First-principles data

NbCr3Al2C2 [P3m1], -3% biaxial strain in the (0001) plane, other dimensions held by HISS → calculated VBM–CBM gap 0.00 eV